Task: estimate the r2SCAN+rVV10 result for the reaction O-H* + Ru(EtCp)2 → O-Ru(EtCp)* + EtCpH (Ru(EtCp)2 = bis(ethylcyclopentadienyl)ruthenium) at a full inhibitor layer of butanoic acid (bound by nPrCOOH + OH* → C4H7O2* + H2O; 0.7 per nm²) on methyl-functionalized amorphous SiO2 (model of SiOCH) with 2.8 Si-CH3/nm² and 1.4 OH/nm² (cell footprint 1.45 nm²) (remark: one patch of a glass that a learned potential made; the slab may have a lower form).
Answer: Bader charge of the reacting O atom at the transition state -1.45 e, Bader charge of the reacting H atom at the transition state 0.42 e, Bader charge of the reacting Ru atom at the transition state 0.81 e and Bader charge of the reacting C atom at the transition state -0.18 e

Q: What does r2SCAN+rVV10 give for the reaction SiMe3(NMe2) → SiC4H12N* + CH3* (SiMe3(NMe2) = (dimethylamino)trimethylsilane) on clean amorphous Al2O3 (cell footprint 1.11 nm²) (remark: one patch of a glass that a learned potential made)?
A: The Bader charge of the reacting O atom at the transition state is -1.70 e, the Bader charge of the reacting Al atom at the transition state is 2.56 e, the Bader charge of the reacting Si atom at the transition state is 3.02 e and the Bader charge of the reacting C atom at the transition state is -0.72 e.

Q: What does r2SCAN+rVV10 give for the reaction MoO2Cl2 → MoO2Cl* + Cl* at a full inhibitor layer of butylphosphonic acid (bound by BuPO3H2 + OH* → PC4H10O3* + H2O; 3.3 per nm²) on amorphous HfO2 with 6.7 OH/nm² (cell footprint 1.19 nm²) (remark: an unconfirmed saddle; one patch of a glass that a learned potential made)?
A: The Bader charge of the reacting O atom at the transition state is -1.29 e, the Bader charge of the reacting Hf atom at the transition state is 2.69 e, the Bader charge of the reacting Mo atom at the transition state is 2.61 e and the Bader charge of the reacting Cl atom at the transition state is -0.70 e.